First-principles data

With PBEsol on HSE06 geometries, we obtain for the fluorine–aluminum complex (F(O)–Al(Ti)) in rutile titanium dioxide [#136] (charge -1, spin 1/2, about C1 symmetry, nucleus: Ti with 6 O at 1.88 to 2.06 Å, 2.89 Å from the atom with the most spin) (remark: not checked against measurements) a quadrupole coupling constant eQV_zz/h for titanium-47 of 16.7 MHz.